DFT results

Al$_{3}$Ru$_{2}$ (I4/mmm), Co in solid solution, chemical-potential range limited by precipitation of the pure elements or by vacancies forming spontaneously, without other compounds as competing phases by PBEsol on r2SCAN geometries (remark: the same calculation in r2SCAN missed its lab check; this route is in doubt) => equilibrium activation energy for diffusion by the Ru vacancy mechanism, relative to its most stable site (Ru-rich limit) 5.51 eV, equilibrium activation energy for diffusion by the Al vacancy mechanism, relative to its most stable site (Ru-rich limit) 3.18 eV, equilibrium activation energy for diffusion by the Ru vacancy mechanism, relative to its most stable site (Al-rich limit) 3.83 eV, equilibrium activation energy for diffusion by the Al vacancy mechanism, relative to its most stable site (Al-rich limit) 7.09 eV